Calculated properties

According to r2SCAN+U, Ca2MnO3 [#71] has a magnetization M of 0.00 μ_B/atom.

At the r2SCAN+U level, I5MnTl3 [#140] shows a calculated direct band gap of 2.89 eV.

At the HSE level, LuNbO6Sr2 double perovskite shows a volume of 13.7 A^3/atom.

At the r²SCAN level, FeNiPt [#44] shows a maximum local magnetic moment of 3.24 μB, a saturation magnetization of 1.26 T, a magnitude of the spin polarization at the Fermi level of 44 % and an E(lowest non-FM order) − E(FM) of 57 meV per magnetic atom.

According to HSE, Sr2SeS [R-3m] has a calculated band gap of 3.16 eV.

At the r2SCAN+rVV10 level, KNaB2S4 [P-1] shows a modulus of rigidity (G) of 15 GPa and a Young's modulus E of 37 GPa.

According to GGA-PBE, FeS16 [#81] has a maximum local magnetic moment of 1.53 μB, a saturation magnetization of 0.00 T and an E(lowest non-FM order) − E(FM) of -2 meV per magnetic atom.

At the PET-MAD, anharmonic (SCPH), on a structure that the potential relaxed and DFT didn't level, YPt2Al [P63/mmc] (temperature: 300) shows a lowest static mode wavenumber in the superlattice at room temperature from SCPH using a machine-learned force field of 38 cm-1, a lowest static phonon frequency among unit-cell-doubling modes at room temperature from SCPH using a machine-learning interatomic potential of 38 cm-1, an anharmonicity score σ^A with quantum zero-point fluctuations at room temperature from SCPH using an MLIP of 0.21, a SCPH phonon free energy at room temperature using a machine learning interatomic potential of -33.1 meV per atom, an onset temperature of phonon stability (SCPH, ML potential) of 0.0 K and an anharmonicity score at room temperature for classical nuclei from SCPH with an ML potential of 0.20.

At the r²SCAN level, quadruple perovskite Cu3DyMn4O12 shows a volumetric mass density of 6.72 g cm⁻³, an energy relative to competing phases of 2 meV per atom and a density of states at the Fermi level of 0.20 per eV per atom.

According to r2SCAN+rVV10, KMgBi [P4/nmm] has a modulus of rigidity (G) of 15 GPa and a Young's modulus E of 37 GPa.

According to r²SCAN, N3Nb8Zr4 [#123] has a magnetization M of 0.00 μ_B/atom.

At the r2SCAN linear response level, β-Cl3Ti shows a Curie-Weiss temperature from linear response of -549 K and a mean-field T_N from linear-response exchange constants of 726 K.